Simulation summary

According to DFT (PBEsol), Heusler Ni₂MnIn (110) (8.6-Å-thick slab) has a work function φ of 4.34 eV. According to SCAN, trigonal GeC₅ (112̄0) [No. 156] (4.1-Å-thick slab) has a work function φ of 5.34 eV. At the DFT (r2SCAN) level, tetragonal Pd₄S (100) [No. 114] (5.1-Å-thick slab) shows a work function φ of 5.12 eV. According to DFT (PBEsol), a (10-10) film of BaMg₂ (ca. 11 Å thick) has a work function φ of 2.46 eV. According to DFT (PBE), MnP-type NiGe (010) (7.0-Å-thick slab) has a work function φ of 4.56 eV. Measurements on Ni (Fm-3m) find a work function of 5 eV (approximate, surface before oxidation). According to DFT-LDA, the (0001) surface of hcp Ni [P63/mmc] (16.1 Å film) has a work function φ of 5.51 eV. At the DFT (PBE) level, a neutral vacant Se site in a sheet of NbSe₂ (calculated in a cell of 36 atoms) shows a work function φ of 5.38 eV. Experimentally, TaN (phase not stated) has a work function of 4.3 eV (film, approximate, gate metal). At the r2SCAN+SOC level, theta-TaN (112̄0) [No. 187] (7.4-Å-thick slab) shows a work function φ of 4.58 eV. When ZrN (Fm-3m) is measured, the work function is 3.9 eV. According to DFT (PBEsol), the (10-10) surface of ZrN [P63/mmc] (8.2 Å film) has a work function φ of 3.41 eV. According to DFT (PBEsol), orthorhombic CaAg (100) [No. 63] (6.1-Å-thick slab) has a work function φ of 3.28 eV. According to DFT (PBE), a sheet of MgFeClI₃ (remark: doubtful) has a work function φ of 4.98 eV. At the PBE+D3(BJ) level, a sheet of FeNbSe4 [Cm] (2 layers) (remark: doubtful) shows a work function φ of 4.75 eV.